Calculated properties

Calculations on Cd2HgSeTe2 [Imm2] with DFT-HSE06 yield a calculated VBM–CBM gap of 0.85 eV.

With DFT-PBEsol, we obtain for D022 vanadium trialuminide [I4/mmm] (+1.6% uniaxial strain parallel to [100]) a cell volume per atom of 14.5 Å^3/atom.